crystal  symmetry  system  method  remark  result
Co<sub>2</sub>Sn<sub>3</sub>Pb  Fmm2  pressurized to 8 GPa  DFT-LDA  -  density of states within about 0.2 eV of the Fermi level 0.465 states/eV per atom
Ba<sub>2</sub>Ca<sub>2</sub>ZnCdS<sub>6</sub>  Amm2  -  mBEEF  -  hole mass (harmonic mean over directions) 0.856 m_e
Ba<sub>2</sub>PtSe  P4/mmm  -  r2SCAN meta-GGA  -  volume 34.8 Å³/atom
CaPd2Ga3  P6/mmm  -  GGA-PBEsol  -  resistivity times mean free path, ρλ (in the basal plane) 10.97 10⁻¹⁶ Ω m²; resistivity times mean free path, ρλ (along c) 10.65 10⁻¹⁶ Ω m²; Poisson's ratio (Hill average) 0.302; longitudinal speed of sound in a polycrystal 4.754 km/s; transverse speed of sound in a polycrystal 2.532 km/s; elastic Debye temperature 325.1 K
MgTi<sub>2</sub>CSn  P4/mmm  -  HISS  -  volume 15.3 Å³/atom
Cu<sub>2</sub>CdSnTe<sub>4</sub>  I-42m  -  DFT-LDA  -  volume 28.3 Å³/atom
Y<sub>2</sub>Co<sub>2</sub>In  Immm  -  r2SCAN meta-GGA  -  energy of formation -0.28 eV/atom
CuAl2-type Zr<sub>2</sub>Ni  -  +0.75% uniaxial strain parallel to [110]  r2SCAN meta-GGA  -  mean transverse strain -0.352 %
AuBiW<sub>2</sub>O<sub>8</sub>  P-1  -  rVV10  -  calculated smallest direct gap 2.063 eV
CaRhPtO<sub>6</sub>  P312  -  r2SCAN meta-GGA  -  energy of formation -1.24 eV/atom
Sr2NiCuSb2  P-6m2  +1.2% biaxial strain in the (0001) plane  r2SCAN meta-GGA  -  density of states within about 0.2 eV of the Fermi level 0.615 states/eV per atom; energy relative to the unstrained cell 3.661 meV/atom; mean in-plane stress, positive in tension 1.754 GPa
MgYScAl  F-43m  -  WC  -  density of states within about 0.2 eV of the Fermi level 0.661 states/eV per atom; mean Fermi velocity 3.114 10⁵ m/s
TiCd<sub>2</sub>Sn  P4/mmm  lattice parameters set to TiAu<sub>2</sub>Sn values  DFT-LDA  -  density of states within about 0.2 eV of the Fermi level 0.372 states/eV per atom; mean Fermi velocity 5.342 10⁵ m/s
LiCuGa<sub>2</sub>Se<sub>3</sub>S  Cm  -  GGA-PBEsol  -  longitudinal speed of sound in a polycrystal 4.393 km/s; transverse speed of sound in a polycrystal 2.315 km/s; elastic Debye temperature 278.8 K
Cs<sub>2</sub>AgAlCl<sub>6</sub>  Fm-3m  -  M08-SO  -  calculated smallest direct gap 6.702 eV
Ca2Zn3CdSe4Te2  P1  -  r2SCAN meta-GGA  -  hole mass (harmonic mean over directions) 0.361 m_e
BaCuGe<sub>3</sub>  Fmm2  -  r2SCAN meta-GGA  -  density of states within about 0.4 eV of the Fermi level 0.230 states/eV per atom
Hf<sub>2</sub>WIn  P4/mmm  -  GGA-PBEsol  without LO-TO splitting  top optical phonon 171 cm-1
In<sub>3</sub>Sn<sub>2</sub>GeSb<sub>3</sub>  R3  -  revTPSS  doubtful: it includes the strain energy of another functional's geometry  energy of mixing from InSnSb and InGeSb in the P3m1 structure 6.766 meV/atom
LiCuGa<sub>2</sub>O<sub>4</sub>  P-6m2  -  r2SCAN meta-GGA  -  density 5.262 g/cm³; mean distance to the nearest neighbour 1.850 Å; lattice constant a 2.975 Å; lattice constant c 11.28 Å; mean distance from the Li site to its 2 nearest neighbours 1.758 Å
Ba<sub>2</sub>InBiO<sub>6</sub>  R-3  -  GGA-PBEsol  doubtful: the cell is unstable against strain in DFT  elastic constant C11 130.4 GPa; elastic constant C12 170.0 GPa; elastic constant C13 78.50 GPa; elastic constant C33 203.7 GPa; elastic constant C44 -7.68 GPa
Ca<sub>2</sub>MoO<sub>5</sub>  C2  pressurized to 3 GPa  GGA-PBEsol  -  volume 14.3 Å³/atom
TaTi<sub>2</sub>MoP<sub>4</sub>  Pmm2  -  r2SCAN meta-GGA  -  net moment 0.11 μB/atom
InAlPSb  R3m  -  r2SCAN meta-GGA  -  density 4.448 g/cm³; mean distance to the nearest neighbour 2.582 Å; lattice constant a 4.255 Å; lattice constant c 42.08 Å; mean distance from the P site to its 4 nearest neighbours 2.563 Å
Y<sub>2</sub>PtAu  P4/mmm  -  GGA-PBEsol  -  shear modulus (Hill average) 37.29 GPa; Young's modulus (Hill average) 100.3 GPa; elastic constant C11 159.8 GPa; elastic constant C12 81.42 GPa; elastic constant C13 84.82 GPa; elastic constant C33 147.4 GPa
MnFeO<sub>2</sub>  P4/mmm  -  vdW-DF-cx  -  volume 11.0 Å³/atom
ZnHgSnGeP<sub>4</sub>  I-4  -  SG4  -  energy of formation -0.07 eV/atom
Ag2SrGeCl6  R3  -  HSE06 hybrid DFT  -  calculated band gap 4.43 eV
Cu<sub>2</sub>In  I4/mmm  -  r2SCAN+SOC  -  volume 14.7 Å³/atom
MgCd<sub>4</sub>S<sub>2</sub>Se<sub>3</sub>  Imm2  -  r2SCAN meta-GGA  without LO-TO splitting  top optical phonon 329 cm-1
Zr<sub>2</sub>CrN  R-3m  -  GGA-PBEsol  -  net moment 0.42 μB/atom
Ti2Te  P63/mmc  -  TM  -  density of states within about 0.2 eV of the Fermi level 0.609 states/eV per atom